Computed values

An In atom (bonded to 6 O; 2.69 Å from the defect) at interstitial H (charge +1; as a hydroxyl; nearest metals In at 2.5 Å, In at 2.7 Å, In at 2.7 Å, In at 2.9 Å and Ga at 2.9 Å) in amorphous In-Ga-Zn-O (In:Ga:Zn = 3:2:1) was studied in r2SCAN (remark: not checked against measurements; a learned potential made the glass; without the cell's charged background, about 0.2 eV higher per unit of positive charge; with the core hole its sign may differ), where its In 1s BE shift (initial state only) vs. mean In BE of the defect-free film equals -0.16 eV and its change in the atom's initial-state In 1s binding energy on introducing the defect equals 0.24 eV.
Within transition-state theory with Eckart tunneling on ωB97M-V//ωB97X-D3(BJ), the gas-phase reaction between WOCl4 and CH3 yielding WOCl3 and CH3Cl by abstraction (remark: not checked against measurements; strong spin-orbit coupling is left out) is found to have a log10 of the per-collision reaction probability at 100 °C in the high-pressure limit of -5.1, a log10 of the per-collision reaction probability at 200 °C in the high-pressure limit of -4.7, a log10 of the per-collision reaction probability at 300 °C in the high-pressure limit of -4.4 and a log10 of the per-collision reaction probability at 400 °C in the high-pressure limit of -4.2.
Within HSE06 ΔSCF on r2SCAN geometries, an O atom (neighbours Zn at 1.94 Å (which has 4 O), Zn at 1.96 Å (4 O), In at 2.00 Å (4 O); 3.72 Å from the defect) at an O vacancy (charge 0; the missing O was bonded to 1 In, 1 Ga and 1 Zn; nearest metals Zn at 1.7 Å, In at 1.7 Å, Ga at 2.8 Å, In at 3.1 Å and Ga at 3.3 Å) in low-density a-InGaZnO4 (ρ = 5.24 g/cm³) (remark: not checked against measurements; a learned potential made the glass) is found to have a XPS chemical shift ΔE_b of the O 1s level relative to its mean in the defect-free film of -0.74 eV.
Within scalar-relativistic MP2, a pair of neutral Fe atoms in vacuum (lowest-energy state found, with respect to the isolated atoms) (remark: not checked against measurements; less sure, as one determinant describes the pair poorly) is found to have an interaction energy ΔE_int at 1.8 Å of -0.577 eV and an interaction energy ΔE_int at 2 Å of 0.801 eV.
Within rev-vdW-DF2, the reaction Ru(CH3)Cp(CO)2(g) + 3 N2H4(g) → Ru(s) + 6 HCN(g) + 2 CO(g) + 7 H2(g) (remark: this method missed its lab check, putting depositions too far uphill) is found to have a reaction energy (electronic) of 8.53 eV, a Gibbs free energy of reaction at 200 °C and 1 bar partial pressure of each gas of -0.78 eV, a Gibbs free energy of reaction at 300 °C and 1 bar partial pressure of each gas of -2.31 eV and a Gibbs free energy of reaction at 400 °C and 1 bar partial pressure of each gas of -3.85 eV.
the gas-phase dissociation SnH2(NMe3) → SnH(NMe3) + H was studied in ωB97M-V//ωB97X-D3(BJ) (remark: not checked against measurements), where its D_0 equals 2.79 eV.
Cleavage through a sheet of Ge on Co sites in the (0001) plane of Co (P63/mmc) (Ge coverage 4.78 atoms nm⁻² or 1 per 4 primitive 1×1 cells, no net cell charge, cleavage through a 1.98 Å interlayer gap) was studied in PBEsol, where its unrelaxed separation energy at an opening displacement of 2.2 Å equals 4.083 J m-2 and its unrelaxed cleavage energy at full separation equals 4.364 J m-2.
Au_Zr in m-ZrO2 (global-minimum configuration found for each charge state) was studied in DD-r2SCAN (remark: the supercell may bias an open shell's anisotropy; not checked against measurements), where its min eig(P_ij), elastic dipole tensor, q = +2, E_F − E_VBM = 0 (positive for expansion) equals -9.4 eV, its intermediate principal value of the elastic dipole tensor (positive = expansive) for charge state +2, Fermi level at the VBM equals 3.6 eV and its largest principal elastic dipole component, q = +2, Fermi level referenced to and set at the VBM (positive sign for lattice dilation) equals 5.2 eV.
an added gallium atom in amorphous silicon oxycarbide with 9% C and no H (lowest-energy site per supercell, averaged over supercells) was studied in r2SCAN (remark: not checked against measurements; the glass is a bond-switching model; charge or spin leaves the guest in some cells), where its (2+/+) level relative to the valence band maximum equals 0.36 eV.
one Ag adatom on free-standing monolayer 1H-MoS2 with three vacant S columns around one ring (as adsorbed, periodic sheet model with 75 atoms) was studied in HSE06+rVV10 on r2SCAN+rVV10 geometries, where its highest occupied level relative to vacuum on the atom side equals -5.82 eV and its E_LUMO − E_vac (atom side) equals -5.03 eV.
Within rev-vdW-DF2, the reaction Ti(CH3CH(CH3)O)4(NH2)* → Ti(CH3CH(CH3)OH)(CH3CH(CH3)O)3(NH)* on N/Ti-terminated TiN(100) is found to have a N-H separation at the saddle point for the dissociating bond of 1.38 Å, an O-H bond length in the transition state (forming bond) of 1.17 Å, a modulus of the imaginary harmonic frequency of the transition structure on a rigid slab of 956 cm-1, a net Bader charge on the adsorbate in the activated complex of -1.15 e and a zero-point energy correction to the forward activation energy of -0.14 eV.
Within HSE06 on r2SCAN geometries, the I1 stacking fault on (0001) in InN (P63mc) (under 3% compressive strain along the plane's normal, counting the work against that constant stress, repeated every 47 Å) (remark: not checked against measurements) is found to have a theoretical band gap reduction of 0.030 eV, a ΔE_v relative to the perfect crystal of 0.008 eV, a conduction-band-edge shift with respect to the defect-free crystal, ΔE_CBM of -0.021 eV and a theoretical energy gap E_g of the pristine crystal (no fault) of 0.820 eV.
Within r2SCAN on r2SCAN+rVV10 geometries, a Sn atom (in Cl3Sn; bonded to 3 Cl, and to Si of the surface) of reacted SnCl4 (split into Cl3Sn (on Si) and Cl (on Si)) on Si(100)-(2×1), with one H on each dimer atom (coverage 0.85 per nm²) (remark: other products may be lower) is found to have a Bader atomic charge q(Sn) in the electronic ground state of 1.46 e, a Bader charge on Sn in the core-hole state, including the charge of the hole of 1.49 e and an increase in the adsorbate's Bader electron population with the core hole (an overestimate of the charge transfer) of 0.53.
bond cleavage in Mo(NH3)Cl* yielding Mo(NH2)Cl* and H* on the Mo/N-terminated (001) facet of β-phase Mo2N was studied in harmonic transition-state theory on rev-vdW-DF2 (remark: this method missed its lab check on barriers; the program warned about an electronic state), where its log10 of the reverse rate constant in s⁻¹ at 300 °C, per site at unit coverages equals -2.0.
Within PBE0-D3(BJ)//ωB97X-D3(BJ), the gas-phase dissociation NiCpH → NiCp + H (remark: not checked against measurements) is found to have a D_0 of 2.80 eV.
The reaction O-[C3H9Si]* + MoCl5 → O-MoCl4* + [C3H9Si]Cl at a full inhibitor layer of (dimethylamino)trimethylsilane (bound by SiMe3(NMe2) + H* → SiC3H9* + C2H7N; 2.7 per nm²), less one molecule per cell, on amorphous Al2O3 with 7.2 OH/nm² (1.11 nm² of surface per supercell) was studied in HSE06-D3(BJ)//r2SCAN+rVV10 (remark: not checked against measurements; one patch of a glass that a learned potential made; the slab has a lower form), where its TS energy relative to separated reactants equals -0.02 eV, its activation barrier relative to the adsorbed state equals 1.54 eV, its reaction energy from the separated reactants to the adsorbed products equals -2.16 eV and its ΔE, separated reactants → separated products equals -1.57 eV.
Within rev-vdW-DF2, CH3CH(CH)OH_ads on rhodium (111) (remark: some starts fell apart, so it may be short-lived) is found to have a shortest interfacial C–Rh bond, adsorbate C to surface Rh of 2.04 Å, a shortest interfacial O–Rh bond, adsorbate O to surface Rh of 2.23 Å, a maximum C-C bond length within the adsorbate of 1.52 Å and a C-O bond length of the adsorbed species of 1.47 Å.
Within BEEF-vdW on rescaled rev-vdW-DF2 geometries, a single Br_Al defect 5.4 Å beneath the Al-terminated Al3Ti(110) surface (remark: the same calculation in rev-vdW-DF2 missed its lab check on pure metals) is found to have an E_sub (Br from HBr(g) − ½H2(g), Al to Al(s)) of 2.31 eV.
An In atom (bonded to 4 O; to 5 O without the defect; 2.49 Å from the defect) at an O vacancy (charge +2; the missing O was bonded to 3 In and 1 Ga; nearest metals Ga at 1.6 Å, In at 2.1 Å, In at 2.5 Å, In at 2.8 Å and In at 3.3 Å) in amorphous In-Ga-Zn-O (In:Ga:Zn = 4:1:1) was studied in HSE06 on r2SCAN geometries (remark: such values missed their lab check, which had only other elements; a learned potential made the glass), where its ¹¹⁵In quadrupolar coupling constant C_Q equals 381 MHz.
Within B2GP-PLYP-D3(BJ)//ωB97X-D3(BJ), gaseous IrCp(C2H4)(CO) (name: carbonyl(cyclopentadienyl)(ethylene)iridium) (remark: not checked against measurements) is found to have a vertical ionization energy of 7.61 eV and an adiabatic IP of 7.32 eV.
Within DD-RSH-CAM, H on O's site in bixbyite In2O3 (Ia-3) is found to have a d_NN(H–In) at q = +1 of 2.10 Å and a displacement of H from the lattice site in charge state +1 of 0.18 Å.
Within scalar-relativistic LDA, the strontium–rhodium neutral-atom pair in isolation (lowest state found, head-on (180° c.m. scattering), c.m. energies) (remark: not checked against measurements) is found to have a minimum internuclear distance at a collision energy of 1000 eV of 0.664 Å and a minimum internuclear distance at a collision energy of 3000 eV of 0.4715 Å.
Within HSE06 on r2SCAN geometries, an O atom (bonded to 1 Ga and 2 Zn at 1.80 to 1.96 Å) in amorphous oxide of Ga and Zn in the atomic ratio 1:2 (defect-free quenched configuration #1) (remark: such values missed their lab check; a learned potential made the glass) is found to have a ¹⁷O quadrupole coupling constant (C_Q) of 4.65 MHz.
bare tetragonal SrTiO3(001), TiO2-ended was studied in HSE06 ΔSCF on r2SCAN+rVV10 geometries (remark: its lab check passed, but had no case like this; the real surface's full reconstruction is left out), where its O 1s core-electron binding energy (CEBE) in the slab interior at ~4 Å depth, referred to vacuum and anchored to one measured line equals 534.10 eV.